With DFT-HSE06, we obtain for N on O's site next to a vacancy of Zn in wurtzite ZnO (P63mc) (charge -2, spin 1/2, about Cs symmetry, nucleus: Zn with 1 N at 1.91 Å and 3 O at 1.96 to 2.03 Å, 1.91 Å from the atom with the most spin) a quadrupole coupling constant of ⁶⁷Zn of -24.0 MHz, an EFG asymmetry parameter η of 0.10, a N↑ − N↓ in the atom's Voronoi cell of 0.014 electrons, a s-orbital spin population in the atom's PAW sphere of -0.007 electrons, a site-projected net spin of p character (PAW sphere) of -0.004 electrons and a d-orbital spin population in the atom's PAW sphere of 0.021 electrons.

Calculations on the complex formed by a zinc-on-gallium antisite defect and a zinc-on-gallium antisite defect (Zn_{Ga}–Zn_{Ga}) in InGaZnO4 (P2/m) (Ga and Zn ordered in rows, charge 0, spin 1, about C2h symmetry, nucleus: Zn with 4 O at 1.93 to 2.01 Å, part of the defect, 2.01 Å from the atom with the most spin, mean of 2 alike) with DD-PBE0 on HSE06 geometries (remark: the sign means little, as η is near 1) yield a quadrupole coupling constant of ⁶⁷Zn of 15.3 MHz.